{"compound": "PbSb2O6-type SrSb2O6", "space_group": "P-31m", "system": "neutral O monovacancy, 27-atom simulation cell, with respect to the elemental phases", "method": "GGA-PBE", "formation energy [eV]": 3.45}
{"compound": "TiSiC2 (11-20) surface", "space_group": "R3m", "system": "7.9 Å thick film", "method": "HSE", "electron affinity [eV]": 3.21}
{"compound": "defect chalcopyrite CdGa2Te4", "system": "neutral Te monovacancy, calculated in a cell of 35 atoms", "method": "r²SCAN", "theoretical widest gap near the Fermi level [eV]": 1.123, "theoretical gap between filled and empty levels [eV]": 1.123}
{"compound": "In3Ga2P3As2", "space_group": "Cm", "system": "S substituting for P (site 3 of 3), 1 in 9", "method": "GGA-PBE", "theoretical gap between filled and empty levels [eV]": 0.000}
{"compound": "Ni2GeSi", "space_group": "P21/m", "method": "MACE-MPA-0 (machine-learned potential)", "shear modulus (Hill average) [GPa]": 65.96, "Young's modulus (Hill average) [GPa]": 172.5}
{"compound": "RbNaH2O2", "space_group": "Pm", "system": "neutral O monovacancy (6-fold site), calculated in a cell of 36 atoms", "method": "PBE+D4", "theoretical widest gap near the Fermi level [eV]": 2.450, "theoretical gap between filled and empty levels [eV]": 2.450}
{"compound": "ZnSiN2", "space_group": "R3m", "method": "MACE-MPA-0 (machine-learned potential)", "lowest optical phonon at the zone centre (negative if imaginary) [cm⁻¹]": 153.7}
{"compound": "Pt2Pd2GeSi3", "space_group": "Pm", "system": "Ga replacing Ge, on 1 of 4 sublattice sites", "method": "r²SCAN", "remark": "doubtful: it includes the strain energy of another functional's geometry", "substitution energy [eV]": -0.76}